DFT results

cubic ScPb₂PS₆ in No. 225, under 8 GPa pressure
functional: optB86b-vdW
density of states within about 0.2 eV of the Fermi energy: 0.388 states/eV per atom

molybdenum selenide (MoSe₂), 2D form
functional: PBE0@PBE
calculated min. direct gap: 2.890 eV